First-principles data

r²SCAN gives K2Na8O5 (I4/m) a heat of formation of -1.28 eV atom⁻¹.
r²SCAN+U gives SnVO(PO4) (P-1) a heat of formation of -2.30 eV atom⁻¹.
r²SCAN+rVV10 gives LiBeN (P63mc) a heat of formation of -0.98 eV atom⁻¹.
r²SCAN+U gives Co3BO6 (P21) (no spin) a heat of formation of -1.49 eV atom⁻¹.
r²SCAN gives lithium orthothiophosphate (R3c) a heat of formation of -1.04 eV atom⁻¹.
r²SCAN predicts that lutetium niobate (P2/c) has a heat of formation of -3.42 eV atom⁻¹.
r²SCAN gives CeNiOs2B2 (Cmmm) a heat of formation of -0.49 eV atom⁻¹.
r²SCAN gives TaZn (Fd-3m) a heat of formation of -0.03 eV atom⁻¹.